formula, case, theory, remark, result
reaction RuO(MeCp)* → Ru(MeCp)* + O* on Ru(0001), -, harmonic transition-state theory on optB88-vdW//rev-vdW-DF2, the same calculation in rev-vdW-DF2 missed its lab check on barriers, "log10 of the forward rate coefficient in s⁻¹ at 200 °C 11.3; log10 of the forward rate coefficient in s⁻¹ at 300 °C 11.6; log10 of the forward rate coefficient in s⁻¹ at 400 °C 11.7; 300 °C reverse rate constant per site at unit coverages, log10(k/s⁻¹) 5.5"
*Ru(C2H4)Cl3 → *RuCl3 + *C2H4 on the Al-terminated (100) facet of RuAl, -, harmonic transition-state theory on r2SCAN+rVV10//rev-vdW-DF2, the same calculation in rev-vdW-DF2 missed its lab check on barriers; the program warned about an electronic state, log10 of the forward rate coefficient in s⁻¹ at 200 °C -3.0; log10 of the forward rate coefficient in s⁻¹ at 300 °C 0.1; log10 of the forward rate coefficient in s⁻¹ at 400 °C 2.2
*CH2NC → *CHNC + *H over Rh(111), -, harmonic transition-state theory on RPBE//rev-vdW-DF2, -, "log10 of the forward rate coefficient in s⁻¹ at 200 °C 2.0; log10 of the forward rate coefficient in s⁻¹ at 300 °C 3.7; log10 of the forward rate coefficient in s⁻¹ at 400 °C 4.9; 300 °C reverse rate constant per site at unit coverages, log10(k/s⁻¹) 8.2"
the reaction Mo(CH2CHCH2)Cp(CO)2* → MoCp(CO)2* + CH2CHCH2* on Mo(110) precovered with 1.1 (Cp) per nm², 1.75 nm² cell, harmonic transition-state theory on rev-vdW-DF2, "this method missed its lab check on clean surfaces' barriers; it may split as it lands; the saddle has no imaginary mode on a rigid slab; may be too fast, as any rise to the separated fragments isn't counted", log10 of the forward rate coefficient in s⁻¹ at 200 °C 11.7; log10 of the forward rate coefficient in s⁻¹ at 300 °C 11.9; log10 of the forward rate coefficient in s⁻¹ at 400 °C 12.0